Calculated properties

| Compound | System | Method | Minimum zirconium-to-chlorine bond distance [Å] | max. Zr-Cl bond distance [Å] | Shortest Zr–O(hydroxide) distance [Å] | Longest Zr–OH bond length [Å] | Length of the Zr–O(aqua) bond [Å] |
|---|---|---|---|---|---|---|---|
| [ZrCl3(OH)2(H2O)]- (solvent: water) | octahedral, S = 0 | B3LYP-D4/C-PCM with no outer waters | 2.530 | 2.577 | 1.965 | 1.987 | 2.359 |